Computed values

Si1−xSnx (x = 0.0625)/Si heterojunction on Si0.3125Ge0.6875(001); HSE06+SOC; electron barrier from Si0.9375Sn0.0625 into Si: -0.141 eV; hole barrier from Si0.9375Sn0.0625 into Si: 0.0660 eV; calculated band gap Eg of Si0.9375Sn0.0625: 0.744 eV; calculated band gap Eg of Si: 0.669 eV
GaAs0.6875P0.3125/In0.4375Al0.5625P on GaAs(110); HSE06+SOC; electron barrier from GaAs0.6875P0.3125 into In0.4375Al0.5625P: -0.00835 eV; hole barrier from GaAs0.6875P0.3125 into In0.4375Al0.5625P: 0.700 eV; calculated band gap Eg of GaAs0.6875P0.3125: 1.50 eV; calculated band gap Eg of In0.4375Al0.5625P: 2.20 eV
tetragonal CuGaS2(110) on a cubic BaSnO3(110) substrate; r2SCAN+rVV10; ideal work of separation (W_sep): 1.04 J/m^2; shortest distance across the interface: 1.87 Å; dipole potential step across the interface: 0.770 eV
tetragonal Sn(101) on a tetragonal Ta3B2(110) substrate; r2SCAN+rVV10; ideal work of separation (W_sep): 3.32 J/m^2; shortest distance across the interface: 2.91 Å; work function of Sn minus that of Ta3B2: -0.705 eV
Ta3Pt on amorphous HfO2; r2SCAN with HSE06 band edges (remark: a learned potential made the glass; doubtful); Schottky barrier height for holes: 4.09 eV
tetragonal Nb5Se4(100) on a rhombohedral RhF3(10-14) substrate; r2SCAN+rVV10 (remark: this method failed a lab check: work of separation); ideal work of separation (W_sep): 2.38 J/m^2
rock-salt NdS(100) on a tetragonal Bi2O2Se(103) substrate; r2SCAN+rVV10 (remark: this method failed a lab check: work of separation); ideal work of separation (W_sep): 1.40 J/m^2
orthorhombic RuB2(110) on top of orthorhombic LaInO3(100); r2SCAN+rVV10 with HSE06 band edges (remark: this method failed a lab check: a barrier's change between two metals on one substrate); Schottky barrier height for electrons: 0.994 eV; Schottky barrier height for holes: 3.36 eV
monoclinic TaSb2(10-1) on a CsCl-type SmRh(110) substrate; r2SCAN+rVV10; ideal work of separation (W_sep): 1.98 J/m^2; shortest distance across the interface: 2.59 Å; work function of TaSb2 minus that of SmRh: 1.46 eV
orthorhombic MgSiN2(010) on a loellingite FeAs2(010) substrate; r2SCAN+rVV10; ideal work of separation (W_sep): 1.39 J/m^2; shortest distance across the interface: 1.86 Å; dipole potential step across the interface: -1.08 eV
cubic Mo3Si(111) on a cubic NiMnSb(111) substrate; r2SCAN+rVV10; ideal work of separation (W_sep): 4.27 J/m^2; shortest distance across the interface: 2.23 Å; work function of Mo3Si minus that of NiMnSb: 0.470 eV
tetragonal AgInS2(110) on a tetragonal AlGaAs2(100) [zincblende (110)] substrate; r2SCAN+rVV10; ideal work of separation (W_sep): 1.63 J/m^2; shortest distance across the interface: 2.27 Å; dipole potential step across the interface: 0.154 eV
Ir(001)/β-gallia-type Ga2O3(010) interface; r2SCAN+rVV10; separation between the metal and substrate slabs: 1.53 Å
bcc Nb(110) on a rhombohedral CuInO2(01-12) substrate; r2SCAN+rVV10 (remark: this method failed a lab check: work of separation); ideal work of separation (W_sep): 2.90 J/m^2
Rh2 V1 (Cmcm, No. 63); DFT (r2SCAN); site magnetic moment (max.): 0.87 Bohr magnetons; magnetisation μ0M: 0.14 T; absolute spin polarisation at the Fermi level: 11 %; energy change from FM to the most stable non-FM ordering: 11 meV per magnetic atom
hcp Lu(0001) on a trigonal Ac2O3(0001) substrate; r2SCAN+rVV10; shortest distance across the interface: 2.13 Å; dipole potential step across the interface: 2.24 eV